Calculated properties

[HSEsol+SOC] Ga3ZnZr2 (space group R-3m), neutral O_i, 24-atom cell: electronic DOS in a window of about ±0.4 eV centered on the Fermi energy = 0.323 states/eV per atom
[r2SCAN+rVV10] VNCl4 (space group P-1), neutral N interstitial, 36-atom cell, from the pure elements: E_form = 0.25 eV